First-principles data

Task: estimate the rev-vdW-DF2 result for the band of the bend of OH bonded to Si (mixed with the Si-O stretch of OH bonded to Si; motion of the slab's own bonds; the 2nd highest in wavenumber of 3 such; one mode per cell) at the reacting site after the step Ta-O-H* + HfCl4 → Ta-O-HfCl3* + HCl (earlier: TaCl5 binds at O-H and loses Cl as HCl, then H2O replaces the grafted group's Cl with OH, releasing HCl (four times)) on hydroxylated α-cristobalite SiO2(101) (single silanols, 4.9 OH/nm²) (in-plane cell area of 1.6 nm²) (remark: not checked against measurements; the product may have lower forms).
Answer: infrared intensity I_⊥ (per cell, field perpendicular to the surface plane) 1.0 km/mol